First-principles data

When BaCdPF (P4/nmm, #129) (wavelength: 589) is calculated with HSE06 with independent particles, the electronic contribution to the relative permittivity from HSE06 bands at the independent-particle level is 6.53.